* VNb3S6 (space group P6322, #182): r²SCAN+rVV10 (remark: the magnetic order is undecided) magnetic moment 0.00 Bohr magnetons per atom
* Bi2Te3 (space group R-3m, #166), (0001) surface plane: HSE06, as a correction to r²SCAN+rVV10 HSE06 ionization potential of the most stable surface 4.86 eV, electron affinity χ calculated with HSE06 4.23 eV; vs experimental value: Bi2Te3 (R-3m): ionisation energy = 5.3 eV (photoemission threshold), electron affinity = 5.2 eV
* Cd2Ti4N (space group Fd-3m, #227): DFT (r2SCAN) average volume per atom 15.5 Å³/atom
* Hf3LiN4 (space group I4/mmm, #139): DFT (r2SCAN) calculated electronic band gap 0.00 eV
* Sr7Pd24ZrO32 (space group Im-3): DFT (r2SCAN) K_0 176 GPa
* Li4Ca2MgSi2N6 (space group C2/m): r²SCAN+rVV10 G 92 GPa, tensile modulus 217 GPa
* Bi2Sc3Te (space group P-3m1, #164), (10-12) surface plane: DFT (r2SCAN) vacuum work function 3.58 eV
* Al2CS (space group P-3m1): r²SCAN+rVV10 theoretical density 2.64 g/cm3, E_compound − E_competing phases -28 meV per atom, energy of cohesion 5.30 eV/atom
* BaAs2Se4 (space group P21/c, #14): r²SCAN+rVV10 G 14 GPa, tensile modulus 36 GPa
* In2GeSe (space group I-42d), neutral Se vacancy, Se-rich: r²SCAN+rVV10 formation energy E_f 3.01 eV
* SrBaSiS4 (space group P21/c, #14): DFT (r2SCAN) E_form -1.85 eV/atom
* Ti3MgO6 (space group R-3, #148): r²SCAN+U max. atomic moment 0.45 μB, magnetic polarization J 0.00 T, energy change from FM to the most stable non-FM ordering -23 meV per magnetic atom
* Sn2Ni6Gd3 (space group Im-3m, #229): DFT (r2SCAN) E_form -0.41 eV/atom
* Hf4C3 (space group C2/c, #15), (001) surface plane: DFT (r2SCAN) vacuum work function 3.47 eV
* Ir3Mg5O12 (space group P-62m, #189): DFT (r2SCAN) theoretical density 7.13 g/cm3, E_compound − E_competing phases 151 meV per atom, energy of cohesion 4.99 eV/atom, DOS at E_F 0.17 per eV per atom
* CsGd2CuS4 (space group Cmcm): DFT (r2SCAN) particle elongation (Gibbs–Wulff construction) 1.05, degree of flatness of the equilibrium particle shape 1.06, surface area fraction of the dominant form on the equilibrium crystal shape 62 %, weighted surface energy γ̄ (Wulff shape) 0.46 J/m², energy of formation for a particle 5 nanometres in size -1.778 eV/atom, Wadell sphericity of the Wulff polyhedron 0.84